First-principles data

We ran PBEsol on r2SCAN+rVV10 geometries on perovskite SrTiO3 with 1 Ga for Ti and 1 F for O in 4 formula units (lowest arrangement found, stress-free, space group Pm, pseudocubic axes a ≤ b ≤ c) (remark: not checked against measurements) and found that its site-averaged aa component of the Ga Born effective charge tensor is 4.27 e, its mean Ga BEC along b is 4.42 e, its mean Ga Born charge Z* parallel to the c axis is 3.56 e, its site-averaged aa component of the O Born effective charge tensor is -3.01 e, its mean O BEC along b is -2.96 e and its mean O Born charge Z* parallel to the c axis is -2.67 e.
We ran r2SCAN+rVV10 with HSE06 band edges on substitutional Bi on the Te site (BiTe) in alpha-germanium monotelluride (remark: this method missed its lab check) and found that its highest stable defect charge state is 0.00 e and its q$_{min}$ (lowest stable charge state) is -1 e.
When the mean line of the regular C atoms inside the 4H-SiC in a stack of SiO2 on 4H-SiC(1-100) is calculated with r2SCAN ΔSCF on HSE06 geometries (remark: one small model of the interface), the BE(C 1s) from the valence-band edge E$_V$ of 4H-SiC after calibration against a single measured line is 281.82 eV.
We ran r2SCAN+rVV10 on a restructured amorphous Al$_2$O$_3$ surface bearing OH groups following uptake of 0.9 HF per nm² (1.11 nm² slab cell) (remark: a rebuilt layer, which a real surface needn't reach; from a provisional projection; one patch of a glass that a learned potential made) and found that its average F–Al ICOHP of added F bonded to 1 Al is -7.59 eV and its ICOBI-derived mean bond order of F–Al bonds formed by added F having 1 Al in the first coordination shell is 0.63.
We ran r2SCAN on H interstitial in amorphous In-Ga-O (In:Ga = 1:2) (180-atom supercell, sample 5) (remark: a learned potential made the glass; not checked against measurements) and found that its mean energy over all O sites relative to the most stable form found, charge +1 is 0.85 eV and its standard deviation of the energy over all O sites, charge +1 is 0.37 eV.
When the gas-phase ion-pair formation e⁻ + GeMe2F2 → GeMe2F⁺ + F⁻ + e⁻ is calculated with ωB97M-V//ωB97X-D3(BJ) (remark: not checked against measurements), the thermodynamic threshold (T = 0 K) is 9.36 eV.
We ran ωB97X-D3(BJ) on gaseous ZrEtCl3⁻ (doublet, anion of: trichloro(ethyl)zirconium) and found that its Hirshfeld charge of the zirconium atom is 0.37 e, its net Hirshfeld charge on the Et ligand is -0.34 e, its lowest Cl Hirshfeld atomic charge is -0.36 e, its most positive Hirshfeld charge on a single Cl atom is -0.34 e, its Zr Hirshfeld spin population is 0.84 and its Hirshfeld spin density on the ethyl group is 0.04.
We ran r2SCAN on Ru interstitial migration in monoclinic zirconium oxide [P2$_1$/c, no. 14] (path: the lowest for long-range travel along one line, charge +4) (remark: a rival form or path lies close; the supercell may bias an open shell's anisotropy; a doubtful electronic state; not checked against measurements) and found that its migration energy E$_m$ at ΔV/V$_0$ = -1.5% (hydrostatic) is 3.026 eV, its migration energy E$_m$ at ΔV/V$_0$ = +1.5% (hydrostatic) is 2.836 eV, its E$_m$ at -2% biaxial (001) in-plane strain is 3.203 eV, its E$_m$ at +2% biaxial (001) in-plane strain is 2.624 eV, its hopping barrier at ε = -1% under uniaxial stress σ ∥ [100] is 2.924 eV and its hopping barrier at ε = +1% under uniaxial stress σ ∥ [100] is 2.949 eV.